Calculated properties

SiSSe (C2/m)
functional: RS-DDH
theoretical band gap: 4.1 eV

SnWTa2S8 (P3m1, No. 156), at the lattice parameters of Ta2WSnSe8
functional: HSE
theoretical band gap: 0.0 eV